Calculations on the CrFeAs(100) surface [P4/nmm, No. 129] (8.9 Å thick) with PBEsol (remark: doubtful) yield a work function of 4.53 eV.
With PET-OMAD-S (machine-learned potential), we obtain for a neutral Cu interstitial in GeBiSbS4 [R3m] (28-atom cell, from the pure elements) (remark: doubtful: it includes the strain energy of another functional's geometry) a formation energy of -0.17 eV.
With rev-vdW-DF2, we obtain for ordered GeS₀.₂₅Se₀.₇₅ [Pm, No. 6] a formation energy of -0.28 eV/atom.
Calculations on Hf₂CSi [Pmn2₁, No. 31] with PBE (remark: doubtful: it includes the strain energy of another functional's geometry) yield a formation energy of -0.52 eV/atom.
Calculations on a (110) slab of MnZnS₂ (~7 Å slab cut parallel to {100} of the cubic parent structure, with Ba occupying the outermost Mn sites) with PBE+rVV10L yield a magnetic moment of 0.37 μB/atom.
With PBE, we obtain for In₂AlBO₆ [R32, No. 155] an elastic Debye temperature of 466.9 K.
As measured, Cu (Fm-3m) has a work function of 4.7 eV (photoelectric). With r2SCAN, we obtain for the hcp Cu(0001) surface (22.7 Å thick) (remark: doubtful) a work function of 4.80 eV.
With r2SCAN, we obtain for Sc₂GaBi₃ [P6̄m2, No. 187] a density of states within about 0.4 eV of the Fermi level of 0.562 states/eV per atom.
Calculations on a (111) slab of ordered Mg₀.₇₅Cd₀.₂₅ (approximately 8 Å thick, with Hg on the outermost Cd sites) with PBE+D3 yield a work function of 3.87 eV.
With PBE+D3(BJ), we obtain for a sheet of AgNO2 [Imm2] (1 layer) an ionization potential of 6.34 eV.
Calculations on Cd substituting for Al (next to 4 Sb) in In2Al2PSb3 [P3m1] (25% Cd) with PBE yield a theoretical gap between filled and empty levels of 0.000 eV.
Calculations on a neutral Hf vacancy in a sheet of HfTe2 (36-atom cell) with PBEsol yield a work function of 5.16 eV.
With PBE+D3(BJ), we obtain for a freestanding sheet of InOCl [Pmmn, No. 59] (thickness of 2 layers) a theoretical smallest direct gap of 2.786 eV.
Calculations on YTaMo₂W₂ [Imm2, No. 44] with MACE-MPA-0 (machine-learned potential) yield a transverse speed of sound in a polycrystal of 2.212 km/s and an elastic Debye temperature of 280.4 K.
With PBEsol, we obtain for the (11-20) surface of MgHgZn3S5 [R3m] (3.9 Å film) a surface energy of 0.35 J/m2.
With PW91, we obtain for a (101) slab of CoSn₂ (approximately 8 Å thick, with Si on the outermost Sn sites) a density of states within about 0.2 eV of the Fermi level of 0.719 states/eV per atom.